First-principles data

formula	system	functional	remark	d(Mo–N) of the reacting pair at the TS [angstrom]	d(N–H) of the reacting pair at the TS [angstrom]	d(Mo–Cl) of the reacting pair at the TS [angstrom]	d(H–Cl) of the reacting pair at the TS [angstrom]
a-Si$_3$N$_4$ with 4.3 NH$_2$/nm² and 4.3 NH/nm²	reaction N-H* + MoO2Cl2 → N-MoO2Cl* + HCl at a full inhibitor layer of methanesulfonic acid (bound by MeSO3H + NH2* → CH3SO3* + NH3; 3.4 per nm²), simulation cell cross-section 1.16 nm²	r2SCAN+rVV10	one patch of a glass that a learned potential made; the slab has a lower form	2.07	1.44	2.71	1.47